When a single Rh adatom on Rh(111) under 3% of biaxial tension is calculated with DFT (PBEsol) (remark: functionals disagree on its spin), the shortest distance to an Rh atom at the transition state of the lowest-barrier hop is 2.38 Å, the elevation above the unadsorbed surface's outermost atom at the activated state of the easiest hop is 1.80 Å, the q$_{Bader}$ at the saddle point of the easiest hop is 0.00 e and the absolute Hirshfeld spin moment of the adatom at the saddle point of the easiest hop is 0.00 Bohr magnetons.